First-principles data

orthorhombic BaSrF2Cl2 (Imma) (+1% uniaxial strain along [010]) was studied in PET-MAD-S 1.6 (machine-learned potential), where its energy relative to the unstrained cell equals 0.359 meV/atom and its uniaxial stress, positive in tension equals 0.525 GPa.
Within DFT (LDA), orthorhombic MgZnO2 (Pmc2_1) (-1.6% uniaxial strain along [100]) is found to have an energy relative to the unstrained cell of 1.191 meV/atom and a uniaxial stress, positive in tension of -2.089 GPa.
orthorhombic SnSiO4 (Cmmm) (-3% biaxial strain in the (001) plane, other dimensions held) was studied in DFT-PBEsol, where its energy relative to the unstrained cell equals 33.75 meV/atom and its mean in-plane stress, positive in tension equals -19.04 GPa.
rhombohedral BiIn2GaSe6 (R3) (+1.8% shear strain between [11-20] and [0001]) was studied in PET-OMat-S (machine-learned potential), where its energy relative to the unstrained cell equals 0.380 meV/atom and its shear stress equals 0.263 GPa.
Within rigid-ion Morse (force field), tetragonal ZrTi3O8 (P-4m2) (-3% uniaxial strain along [001]) is found to have an energy relative to the unstrained cell of 6.394 meV/atom and a uniaxial stress, positive in tension of -5.675 GPa.
orthorhombic HfTiN (Cmmm) (+3% biaxial strain in the (001) plane, other dimensions held) was studied in PET-MAD-S 1.6 (machine-learned potential), where its energy relative to the unstrained cell equals 32.92 meV/atom and its mean in-plane stress, positive in tension equals 11.86 GPa.
Sc3Al2InN6 (C2/m) (+3% biaxial strain in the (001) plane, other dimensions held) was studied in SevenNet-0 (machine-learned potential), where its energy relative to the unstrained cell equals 28.02 meV/atom and its mean in-plane stress, positive in tension equals 12.67 GPa.
rhombohedral InAlO3 (R32) (-3% biaxial strain in the (0001) plane) was studied in PET-MAD-S 1.6 (machine-learned potential), where its energy relative to the unstrained cell equals 28.11 meV/atom and its mean in-plane stress, positive in tension equals -14.53 GPa.
A sheet of Al6Se5S (+2% biaxial strain in its plane) was studied in PET-OMAD-S (machine-learned potential), where its energy relative to the unstrained cell equals 6.212 meV/atom and its mean in-plane stress, positive in tension equals 1.601 N/m.
27R-SiC (R3m) (-1.6% uniaxial strain along [1-100]) was studied in PET-OMat-S (machine-learned potential), where its energy relative to the unstrained cell equals 3.842 meV/atom and its uniaxial stress, positive in tension equals -7.405 GPa.
monoclinic SiWO5 (Pm) (+0.5% biaxial strain in the (001) plane) was studied in MACE-MPA-0 (machine-learned potential), where its energy relative to the unstrained cell equals 0.181 meV/atom and its mean in-plane stress, positive in tension equals 0.413 GPa.
Within PET-MAD-S 1.6+D3(BJ) (machine-learned potential), trigonal PtS2 (P-3m1) (-1.6% uniaxial strain along [1-100]) (remark: doubtful: it relaxed to a cell whose proportions differ from the given one's by over 8%) is found to have an energy relative to the unstrained cell of 1.791 meV/atom and a uniaxial stress, positive in tension of -1.948 GPa.
Within DFT (LDA), tetradymite-type Sb2SeTe2 (R-3m) (+0.75% biaxial strain in the (0001) plane) is found to have an energy relative to the unstrained cell of 0.853 meV/atom and a mean in-plane stress, positive in tension of 0.606 GPa.
InAl3P4 (R3m) (+1.5% biaxial strain in the (10-10) plane) was studied in PET-MAD-S 1.6+D3(BJ) (machine-learned potential), where its energy relative to the unstrained cell equals 4.740 meV/atom and its mean in-plane stress, positive in tension equals 2.275 GPa.
orthorhombic TiNbGe2Si2 (F222) (+2% uniaxial strain along [010]) was studied in PET-MAD-S 1.6 (machine-learned potential), where its energy relative to the unstrained cell equals 3.773 meV/atom and its uniaxial stress, positive in tension equals 3.831 GPa.
Within DFT (LDA), monoclinic LaYSc2O6 (Cm) (+2% biaxial strain in the (001) plane, other dimensions held) is found to have an energy relative to the unstrained cell of 7.964 meV/atom and a mean in-plane stress, positive in tension of 5.136 GPa.
tetragonal Cd5S2Se2Te (I-4m2) (-0.75% biaxial strain in the (100) plane) was studied in DFT (LDA), where its energy relative to the unstrained cell equals 0.806 meV/atom and its mean in-plane stress, positive in tension equals -0.633 GPa.
Within PBE+D3(BJ), berndtite (SnS2) (P-3m1) (-3.6% uniaxial strain along [1-100]) is found to have an energy relative to the unstrained cell of 10.96 meV/atom and a uniaxial stress, positive in tension of -4.341 GPa.
rhombohedral Sn2Si3C2Ge3 (R3m) (-1.2% biaxial strain in the (0001) plane) was studied in SevenNet-l3i5 (machine-learned potential) (remark: doubtful: it relaxed to a cell whose proportions differ from the given one's by over 8%), where its energy relative to the unstrained cell equals 0.753 meV/atom and its mean in-plane stress, positive in tension equals -0.546 GPa.
Within DFT-PBEsol, α-quartz BeF2 (P3121) (+1.5% biaxial strain in the (0001) plane, other dimensions held) is found to have an energy relative to the unstrained cell of -0.126 meV/atom and a mean in-plane stress, positive in tension of 0.683 GPa.
wurtzite AlP (P6_3mc) (-3.6% biaxial strain in the (11-20) plane, other dimensions held) was studied in MACE-MPA-0+D3(BJ) (machine-learned potential), where its energy relative to the unstrained cell equals 39.54 meV/atom and its mean in-plane stress, positive in tension equals -9.233 GPa.
Within rigid-ion Morse (force field), pseudobrookite-type MgTi2O5 (+2% biaxial strain in the (100) plane, other dimensions held) is found to have an energy relative to the unstrained cell of 8.517 meV/atom and a mean in-plane stress, positive in tension of 5.548 GPa.
orthorhombic FeNiSi2 (Pmn2_1) (-3% biaxial strain in the (001) plane) was studied in PET-OMat-S (machine-learned potential), where its energy relative to the unstrained cell equals 22.47 meV/atom and its mean in-plane stress, positive in tension equals -10.25 GPa.
trigonal Cd2Mg6S5Se3 (P3m1) (-1.5% biaxial strain in the (0001) plane) was studied in PET-OMAD-S+D3(BJ) (machine-learned potential), where its energy relative to the unstrained cell equals 2.866 meV/atom and its mean in-plane stress, positive in tension equals -1.295 GPa.
HfZrN2 (P4/nmm) (-3.6% biaxial strain in the (110) plane) was studied in PET-MAD-S 1.6 (machine-learned potential), where its energy relative to the unstrained cell equals 61.11 meV/atom and its mean in-plane stress, positive in tension equals -25.25 GPa.
Within DFT-PBE, In6GaSb7 (R3m) (-1.6% biaxial strain in the (0001) plane) is found to have an energy relative to the unstrained cell of 4.789 meV/atom and a mean in-plane stress, positive in tension of -1.375 GPa.
triclinic Na5H7Se4O18 (P-1) (+2.4% biaxial strain in the (010) plane) was studied in PET-OMat-S+D3(BJ) (machine-learned potential), where its energy relative to the unstrained cell equals 2.385 meV/atom and its mean in-plane stress, positive in tension equals 1.225 GPa.
A sheet of V2S3Se (+1% biaxial strain in its plane) was studied in SevenNet-l3i5 (machine-learned potential), where its energy relative to the unstrained cell equals 2.272 meV/atom and its mean in-plane stress, positive in tension equals 1.197 N/m.
Within SevenNet-l3i5 (machine-learned potential), cubic Li2WO4 (Fd-3m) (-2.4% biaxial strain in the (001) plane) is found to have an energy relative to the unstrained cell of 4.154 meV/atom and a mean in-plane stress, positive in tension of -2.530 GPa.
Within DFT (LDA), monoclinic SnGe3S4 (C2/m) (-2% biaxial strain in the (001) plane) is found to have an energy relative to the unstrained cell of 6.737 meV/atom and a mean in-plane stress, positive in tension of -2.337 GPa.
rhombohedral InGaS3 (R3c) (-0.8% biaxial strain in the (0001) plane) was studied in PET-OMAD-S (machine-learned potential), where its energy relative to the unstrained cell equals 1.368 meV/atom and its mean in-plane stress, positive in tension equals -1.395 GPa.
rhombohedral Zn3TeO6 (R3) (-3.6% biaxial strain in the (0001) plane) was studied in SevenNet-l3i5 (machine-learned potential), where its energy relative to the unstrained cell equals 28.97 meV/atom and its mean in-plane stress, positive in tension equals -11.77 GPa.